Simulation summary

With r²SCAN, we obtain for TiAl3 (I4/mmm) (D022 structure, in tension along [100], other stresses relaxed) a transverse strain (along [010], at 1% tensile strain) of -0.4 %, a transverse strain (along [010], at 2.5% tensile strain) of -1.0 %, a transverse strain (along [010], at 5% tensile strain) of -2.0 %, a transverse strain (along [010], at 7.5% tensile strain) of -3.0 %, a transverse strain (along [010], at 10% tensile strain) of -4.0 % and a transverse strain (along [010], at 12.5% tensile strain) of -5.8 %.

With r²SCAN, we obtain for an added Sb atom in Mo3Si (Pm-3n) (having taken the site of one Si, which it pushed off) a Bader charge of Sb of -0.57 e, a magnetic moment of Sb of 0 μB, a relaxation volume of 28.4 Å³ and a shortest Sb-Mo distance of 2.77 Å.

Calculations on H diffusion along the Σ7 (21-30)[0001] symmetric tilt grain boundary in hcp Ru with r²SCAN (remark: this method missed its lab check) yield an activation energy including any defect formation (along [0001]) of 0.13 eV, an activation energy including any defect formation (along [4-510]) of 0.96 eV, an activation energy in the easiest direction minus the bulk's of -0.39 eV and an activation energy in the easiest direction minus the bulk's, plus the segregation energy of -0.69 eV.

Calculations on Sc-substituted polar orthorhombic HfO2 with Sc on 6.25% of cation sites and 1.56% of the O sites vacant to compensate it (+3% biaxially strained (001) film, disorder represented by a single Hf30Sc2O63 SQS, concerted polarization flip via Pbcm as the oxygens pass between cations from one side of their plane to the other) with r²SCAN (remark: not checked against measurements) yield a switching barrier of 193.1 meV per formula unit, an energy of the reversed state relative to the start, with the dopants left in place of 2.6 meV per formula unit and a spontaneous polarization (half the charge switched along c) of 75.6 μC/cm².

With RPBE ΔSCF on r2SCAN+rVV10 geometries, we obtain for a C atom (in C9H24N3Zr; bonded to 3 H and N; one of 3 alike) of the adsorbed product of the step Zr(NEtMe)4 → Zr(NEtMe)3* + NEtMe* on bare TiN(100) (coverage 0.86 per nm²) (remark: not checked against measurements; the product may have lower forms; the hole is probably overscreened in this small cell) a core-level C 1s binding-energy shift (relative to C bonded to 3 H and N in gaseous Zr(NEtMe)4, a mean over 4 such atoms, after adding the adsorbate-free surface's work function) of -1.47 eV.

Calculations on a substitutional germanium impurity at the antimony site (Ge_{Sb}) in cubic ordered AlSb0.75As0.25 (P-43m) (chemically ordered alloy) with r2SCAN+rVV10 with HSE06 band edges (remark: this method missed its lab check) yield a highest stable charge of 0.00 e and a lowest stable charge of -1 e.

With transition-state theory with Eckart tunneling on r2SCAN-D4//ωB97X-D3(BJ), we obtain for the ligand-exchange channel of the gas-phase IrCl3 + SiH3N(CH3)2 reaction leading to Ir(N(CH3)2)Cl2 + SiH3Cl (remark: not checked against measurements; needs a change of spin, so may be far slower; overstated, as the saddle lies below the reactants; strong spin-orbit coupling is left out) a log10 of the rate constant in cm³ molecule⁻¹ s⁻¹ (100 °C, triplet path, high-pressure limit) of -9.5, a log10 of the rate constant in cm³ molecule⁻¹ s⁻¹ (200 °C, triplet path, high-pressure limit) of -9.5, a log10 of the rate constant in cm³ molecule⁻¹ s⁻¹ (300 °C, triplet path, high-pressure limit) of -9.8 and a log10 of the rate constant in cm³ molecule⁻¹ s⁻¹ (400 °C, triplet path, high-pressure limit) of -10.6.

Calculations on the lithium-vacancy pair (Li_{Ga}–V_{O}) in monoclinic gallium(III) oxide (charge +1, spin 1/2, on the Ga site with 4 O at a mean 1.84 Å and the O site with 3 Ga at a mean 1.91 Å, about C1 symmetry, nucleus: Ga with 4 O at 1.83 to 1.86 Å, 3.32 Å from the atom with the most spin) with r2SCAN on HSE06 geometries (remark: the isotropic part lacks core polarization; in a test radical the isotropic part was over 25% off the all-electron value) yield an isotropic ⁶⁹Ga hyperfine coupling a of -22.2 MHz and an axial ⁶⁹Ga hyperfine coupling b (A∥ = a + 2b) of 0.65 MHz.

Calculations on a substitutional bismuth impurity at the tin site (Bi_{Sn}) in cassiterite (tin dioxide) (charge 0, spin 1/2, about D2h symmetry, nucleus: Sn with 6 O at 2.04 to 2.07 Å, 3.76 Å from the atom with the most spin, mean of 4 alike) with HSE (remark: the isotropic part lacks core polarization) yield a principal ¹¹⁹Sn hyperfine value (smallest in size) of -114 MHz, a principal ¹¹⁹Sn hyperfine value (middle in size) of -116 MHz and a principal ¹¹⁹Sn hyperfine value (largest in size) of -123 MHz.

Calculations on Al interstitial within a freestanding 2H-MoSe2 monolayer with HSE (remark: the same atoms are lower as another defect; its charges may be different centres; such values missed their lab check) yield a transition level above valence band (+1/0) of 0.36 eV, a transition level below conduction band (+1/0) of 1.62 eV, a transition level relative to the vacuum level (+1/0) of -5.36 eV, a transition level above valence band (0/-1) of 1.05 eV, a transition level below conduction band (0/-1) of 0.92 eV and a transition level relative to the vacuum level (0/-1) of -4.67 eV.

With RPBE, we obtain for an adsorbed Cu monomer on a pseudomorphic Co double layer on Rh(111) (remark: the same calculation in r2SCAN+rVV10 missed its lab check on metal adatoms; the adatom is metastable, as it's lower once it enters or rearranges the surface; the added element's arrangement is assumed) an adsorption energy from the free atom (negative if bound) of -2.523 eV.

Calculations on the carbon-magnesium pair (C_{O}–Mg_{Zr}) in baddeleyite (zirconium dioxide) (charge +1, spin 1/2, on the O site with 3 Zr at a mean 2.09 Å, about C1 symmetry, nucleus: O with 1 C at 1.40 Å and 2 Zr at 2.12 to 2.17 Å, 1.4 Å from the atom with the most spin) with r2SCAN on HSE06 geometries (remark: this charge is never the stable one; in a test radical the isotropic part was over 25% off the all-electron value) yield an isotropic ¹⁷O hyperfine coupling a of -16.9 MHz and an axial ¹⁷O hyperfine coupling b (A∥ = a + 2b) of -13.6 MHz.

With r2SCAN+rVV10, we obtain for a neutral Ga atom on Si's site in H-covered Si(001)-2×1 (2.36 nm² cell) a mean length of the Ga atom's bonds to the host (in the top atomic layer) of 2.48 Å, a mean length of the Ga atom's bonds to the host (in the third atomic layer (between the dimer rows)) of 2.42 Å, a mean length of the Ga atom's bonds to the host (in the third atomic layer (under a dimer row)) of 2.39 Å, a mean length of the Ga atom's bonds to the host (in the fourth atomic layer (under a dimer row)) of 2.37 Å, a mean length of the Ga atom's bonds to the host (in the sixth atomic layer) of 2.38 Å and a mean length of the Ga atom's bonds to the host (in the top atomic layer, without that site's H) of 2.38 Å.

With G0W0@ωB97X-D3(BJ)//ωB97X-D3(BJ), we obtain for gaseous VCl4 (name: vanadium tetrachloride) (remark: not checked against measurements) a binding energy of occupied level 7 (counted from the highest, with levels of like energy grouped) of 13.7 eV, a binding energy of occupied level 8 (counted from the highest, with levels of like energy grouped) of 13.9 eV, a binding energy of occupied level 9 (counted from the highest, with levels of like energy grouped) of 14.3 eV, a binding energy of occupied level 10 (counted from the highest, with levels of like energy grouped) of 25.3 eV and a binding energy of occupied level 11 (counted from the highest, with levels of like energy grouped) of 25.8 eV.

Calculations on perovskite SrZrO3 with 1 substitutional Sr_Zr and 1 V_O in 8 formula units (most stable configuration found, fully relaxed, P1 symmetry, pseudocubic a ≤ b ≤ c, clamped single-domain values at 0 K) with r2SCAN+rVV10 with PBEsol's Born charges and ε∞ (remark: not checked against measurements; the cell is polar, so this may be a frozen ferroelectric's response) yield a permittivity between fields of ±1 MV/cm (along b) of 34.1, a polarization induced by 1 MV/cm (along b, in the stiffer sense) of 2.90 μC/cm², an energy density stored at 1 MV/cm (along b, in the stiffer sense) of 1.44 J/cm³, a polarization induced by 1 MV/cm (along b, in the softer sense) of 2.96 μC/cm² and an energy density stored at 1 MV/cm (along b, in the softer sense) of 1.48 J/cm³.

Calculations on a substitutional tungsten impurity at the hafnium site (W_{Hf}) in ordered Hf0.5Zr0.5O2 (Pc) (polar orthorhombic phase, Hf and Zr in alternate (001) planes, charge -1, spin 3/2, about C1 symmetry, nucleus: Zr with 7 O at 2.05 to 2.24 Å, 3.41 Å from the atom with the most spin) with HSE (remark: not checked against measurements; the sign means little, as η is near 1) yield a quadrupole coupling eQVzz/h of ⁹¹Zr of -16.3 MHz and a field-gradient asymmetry η of 0.91.

With RPBE on rescaled r2SCAN geometries, we obtain for a self-supporting film (orientation (100), thickness 1.1 nm) of tetragonal CuAl2 (copper dialuminide) (I4/mcm) ([001] transport at 300 K, 11-atomic-layer slab with two Al-terminated surfaces, each cleaved 1.09 Å above the underlying Al layer, top side carrying an ordered N adlayer of 3.5 × 10¹⁴ atoms/cm²) (remark: not checked against measurements; partly reconstructed from the ideal cut) a ballistic conductance per width of 9.32 G₀/nm, a ballistic conductance per cross-sectional area of 0.644 ×10¹⁵ S/m², a ratio to the bulk's ballistic conductance per area of 0.570, a ratio to the bulk's conductivity (at the same constant relaxation time) of 0.300 and a ratio to the clean film's ballistic conductance (along the same crystal direction) of 0.644.

With ωB97M-V//ωB97X-D3(BJ), we obtain for the gas-phase ion-pair formation e⁻ + ScCp2(SH) → ScCp2⁺ + SH⁻ + e⁻ (remark: not checked against measurements) a thermochemical threshold energy at 0 K of 6.71 eV.

Calculations on F on O's site next to F on O's site in HfSiO4 (I41/amd) (charge +1, spin 1/2, about C2 symmetry) with PBEsol on HSE06 geometries (remark: this charge is never the stable one) yield a net spin on all the F atoms of 0.22 electrons, a net spin on all the Hf atoms of 0.03 electrons, a net spin on all the O atoms of 0.21 electrons and a net spin on all the Si atoms of 0.54 electrons.

Calculations on the TiSi(210) slab with one Pt atom substituted at the Ti site 5.1 Å below its Si/Ti-terminated surface (axes labelled so that b < c < a) with RPBE on rescaled rev-vdW-DF2 geometries (remark: the same calculation in rev-vdW-DF2 missed its lab check on pure metals) yield a substitution energy (Pt taken from solid Pt, Ti returned to solid Ti) of 1.63 eV.

Calculations on the band of the symmetric Mo-Cl stretch of Cl bonded to Mo (mixed with the Mo-S stretch of SH bonded to Mo; one mode per cell) at the reacting site after the step O-MoCl4* + H2S → O-MoCl3(SH)* + HCl (earlier: MoCl5 binds at O-H and loses Cl as HCl) on α-cristobalite SiO2(101) with 4.9 single silanols per nm² (1.6 nm² cell) with r2SCAN+rVV10 (remark: not checked against measurements; the product may have lower forms) yield an infrared intensity (per cell, field normal to the surface) of 15 km/mol.

Calculations on the reaction SiH2I2* → SiHI2* + H* on Si-terminated IrSi(011) (axes b < a < c) precovered with 4.4 PF3 per nm² (surface cell area 1.57 nm²) with r2SCAN+rVV10//rev-vdW-DF2 (remark: the same calculation in rev-vdW-DF2 missed its lab check on clean surfaces' barriers; an adsorbed state may be short-lived; the barrier may be too low, as DFT didn't follow the whole path) yield a reverse activation barrier from the separately adsorbed products of 1.59 eV.

Calculations on (01-11) cleavage of rhombohedral Al2O3 (aluminum oxide) (R-3c) (corundum-type structure, a corrugated cut whose sides interlock by 0.44 Å, with O outermost on both sides) with r²SCAN (remark: not checked against measurements; may depend on the slab's thickness) yield a relaxed work of separation (both faces together, in the 1×1 cell) of 4.61 J/m².

With PBEsol ΔSCF on HSE06 geometries, we obtain for a Si atom (bonded to 3 O at 1.62 to 1.65 Å and 1 Si at 2.41 Å; 1.3 Å from the defect's centre; 3.6 Å into the amorphous SiO2 from the interface) at an O vacancy (charge 0; 4.3 Å into the amorphous SiO2 from the interface) in a stack of SiO2/GaN(1-100) (remark: atoms' shifts narrowly missed their lab check; one small model of the interface; the frozen core made Si's shifts 12% too large in test molecules) a core-level Si 2p binding-energy shift (relative to the same atom without the defect) of -0.67 eV, an initial-state part of the Si 2p shift (relative to the same atom without the defect) of -0.26 eV and a final-state (screening) part of the Si 2p shift (relative to the same atom without the defect) of -0.41 eV.